Calculated properties

formula; symmetry; system; functional; PBEsol equilibrium volume [A^3/atom]; formation energy calculated with the PBEsol functional [eV/atom]
B7PRu8; Amm2; compare: mixture; DFT-PBEsol; 10.34; -0.365